* gas-phase dissociative electron attachment e⁻ + Ge(OMe)3 → Ge(OMe)2 + OCH3⁻: r²SCAN-D4//ωB97X-D3(BJ) (remark: not checked against measurements) thermochemical reaction threshold ΔE(0 K) 0.12 eV